DFT results

Al2B4As3PSb2 in Cm, +3% uniaxial strain along [010], other dimensions held
functional: r²SCANh+SOC
calculated bandgap: 0.9 eV

NbMo3Se7Te in P3m1
functional: rev-vdW-DF2
V/N: 21 Å³/atom

TaIr2Al5 in I4/mmm
functional: hybrid DFT (HSE06)
V/N: 15 Å³/atom

UPt4B in P6/mmm
functional: MACE-MPA-0 (machine-learned potential)
elastic stiffness c44: 45.26 GPa
ν (Hill average): 0.364
speed of sound (longitudinal, polycrystalline): 4.014 km/s
aggregate shear-wave velocity V_S: 1.854 km/s
Debye temperature from elastic constants: 244.4 K

ScNi4Co in F-43m
functional: DFT (LDA)
D(E) averaged from about 0.2 eV below to about 0.2 eV above E_F: 1.738 states/eV per atom
electron spin polarization in an energy window around E_F: -57.31 %
maximum site-projected spin moment: 1.673 Bohr magnetons

C12H8AgN5S3 in C2
functional: r²SCAN+D3(BJ)
V/N: 13 Å³/atom

β-indium monoselenide, under 2 GPa
functional: rev-vdW-DF2
lowest q = 0 optical phonon frequency ν_opt (minus sign if imaginary): 22.13 cm^-1

Hf6CoSe2 in P-62m, +2.4% uniaxial strain along [1-100]
functional: DFT-PBEsol
calculated bandgap: 0.0 eV

Al2S3 (aluminium sulfide) in I41md
functional: hybrid DFT (HSE06)
bulk modulus K: 33 GPa

RbPbP in P63mc
functional: DFT-PBEsol
enthalpy of formation: -0.3 eV per atom

Ag2Cu3Al5 in Cm, (100) in-plane biaxial strain of -2.4%
functional: PET-OMAD-S (machine-learned potential)
V/N: 15 Å³/atom

Hg3Zn3Se4Te2 in Cm, (100) in-plane biaxial strain of -0.8%
functional: Stillinger-Weber (force field)
E_strain: 0.947 meV per atom
average in-plane stress (tensile positive): -0.696 GPa

CaCrF6 in R-3m, on the lattice of SrCrF6
functional: DFT (r2SCAN)
magnetic moment per atom: 0.2 Bohr magnetons per atom

Sr2CaB2Se6 in C2/m
functional: DFT-PBEsol
enthalpy of formation: -1.1 eV per atom

CdSr2RhO5 in Immm, -2.25% (001) biaxial strain, out-of-plane dimension fixed
functional: PBEsol+DMFT
largest long-lived d-shell local moment in the paramagnetic state: 0.220 Bohr magnetons
maximum short-time (τ = 0) d-shell moment: 1.343 Bohr magnetons
m*/m_band: 1.242

Ba2SO in Pmma
functional: WC
V/N: 25 Å³/atom

InBiS2 in C2/m
functional: hybrid DFT (HSE06)
remark: doubtful: it includes the strain energy of another functional's geometry
enthalpy of formation: -0.4 eV per atom

Sc8ZrN6 in R-3
functional: DFT-PBEsol
D(E) averaged from about 0.4 eV below to about 0.4 eV above E_F: 0.362 states/eV per atom
Hill shear modulus: 78.97 GPa
Young's modulus (Voigt–Reuss–Hill average): 197.9 GPa
elastic stiffness c11: 314.7 GPa
elastic stiffness c12: 77.25 GPa
elastic stiffness c13: 50.37 GPa

Sc2CuAgO4 in C2/m, under 4.5 GPa
functional: PET-MAD-S 1.6 (machine-learned potential)
V/N: 13 Å³/atom

MgC2 (magnesium acetylide) in P42/mnm, (001) in-plane biaxial strain of -0.8%
functional: MS2
median energy of optical transitions: 6.932 eV
E_strain: 1.439 meV per atom
average in-plane stress (tensile positive): -2.066 GPa

ZrNbMn4 in F-43m, spins up-up-down-down
functional: DFT-PBEsol
D(E) averaged from about 0.2 eV below to about 0.2 eV above E_F: 1.823 states/eV per atom
maximum site-projected spin moment: 0.000 Bohr magnetons
energy relative to the ferromagnetically initialized state: 18.47 meV per Mn atom

FeNi2Te4 in C2/m
functional: AM05
magnetic moment per atom: 0.1 Bohr magnetons per atom

YWN3 in C2/m
functional: MACE-MPA-0 (machine-learned potential)
remark: doubtful: it relaxed to a cell whose proportions differ from the given one's by over 8%
Hill shear modulus: 45.54 GPa
Young's modulus (Voigt–Reuss–Hill average): 121.9 GPa
ν (Hill average): 0.338
speed of sound (longitudinal, polycrystalline): 5.154 km/s
aggregate shear-wave velocity V_S: 2.549 km/s
Debye temperature from elastic constants: 346.1 K

Li2CsAsI6 in R-3
functional: DFT-PBEsol
harmonic average of the effective mass of holes over crystal directions: 1.019 m_0
Hill shear modulus: 5.86 GPa
Young's modulus (Voigt–Reuss–Hill average): 14.86 GPa
elastic stiffness c11: 25.54 GPa
elastic stiffness c12: 7.56 GPa